{"formula": "α-cristobalite SiO2(101) surface with 4.9 single silanol groups per nm²", "case": "band of the wag of CH2 bonded to C and N (mixed with the umbrella of CH3 bonded to C; 3 modes per cell) at the reacting site after the step O-H* + Hf(NEtMe)4 → O-Hf(NEtMe)3* + HNEtMe, 1.6 nm² cell", "xc": "r2SCAN+rVV10", "remark": "such values missed their lab check in r2SCAN+rVV10; the product may have lower forms", "harmonic band position averaged over modes with intensities as weights [cm⁻¹]": 1374}
{"formula": "monoclinic IGZO", "sg": "P2/m, no. 10", "case": "zinc-silicon pair (ZnGa–SiGa), Ga and Zn ordered in rows, charge 0, C1 symmetry, local vibrational mode: the 2nd highest of 4", "xc": "PBEsol at r2SCAN's lattice", "remark": "its lab check passed, but had no case like this", "harmonic wavenumber ν̃ [cm⁻¹]": 835}
{"formula": "β-Si3N4(0001) with NH2 and NH coverages of 6.0 and 6.0 nm⁻²", "case": "band of the N-H stretch of hydrogen-bonded NH bonded to two Si (2 modes per cell) at the reacting site after the step N-H* + SiMe2(NMe2)2 → N-SiMe(NMe2)2* + CH4, 1.5 nm² cell", "xc": "DFT-PBEsol", "remark": "such values missed their lab check in r2SCAN+rVV10; the product may have lower forms", "harmonic band position averaged over modes with intensities as weights [cm⁻¹]": 3111}
{"formula": "hydroxylated monoclinic HfO2(-111), with 2.3 terminal OH and 2.3 bridging OH per nm²", "case": "band of the bend of OH bonded to two Hf (mixed with the Hf-O stretch of OH bonded to two Hf; the 4th highest in wavenumber of 5 such; one mode per cell) at the reacting site before the step O-H* + O-HfCl3* → (O)2HfCl2* + HCl (earlier: HfCl4 binds at O-H and loses Cl as HCl), 1.3 nm² cell", "xc": "DFT-PBEsol", "remark": "such values missed their lab check in r2SCAN+rVV10; less sure, as it couples to atoms that were held", "band position (harmonic approximation) [cm⁻¹]": 597}
{"formula": "diamond cubic silicon", "sg": "Fd-3m, no. 227", "case": "nitrogen-boron pair (NSi–BSi), charge -1, C3v symmetry, local vibrational mode: the highest of 2, 2-fold degenerate", "xc": "DFT-r2SCAN", "harmonic wavenumber ν̃ [cm⁻¹]": 710, "harmonic vibrational frequency (64-site supercell, single k-point) [cm⁻¹]": 712, "harmonic LVM frequency for ¹⁰B instead of ¹¹B at the defect B site [cm⁻¹]": 738}
{"formula": "wurtzite AlN", "sg": "P63mc", "case": "O on N's site next to interstitial H, charge 0, Cs symmetry, local vibrational mode: the highest of 3", "xc": "PBEsol at r2SCAN's lattice", "harmonic wavenumber ν̃ [cm⁻¹]": 1868}
{"formula": "corundum (alumina)", "case": "magnesium-carbon pair (MgAl–CAl), charge 0, C1 symmetry, local vibrational mode: the 2nd highest of 3", "xc": "PBEsol at r2SCAN's lattice", "remark": "its lab check passed, but had no case like this", "harmonic wavenumber ν̃ [cm⁻¹]": 1351}
{"formula": "4H-silicon carbide", "case": "oxygen-nitrogen pair (O_i–N_i), 4H polytype, charge +1, Cs symmetry, further mode above the host's phonon bands: the only one, largest on a C with 4 Si as neighbours", "xc": "DFT-r2SCAN", "harmonic wavenumber ν̃ [cm⁻¹]": 997}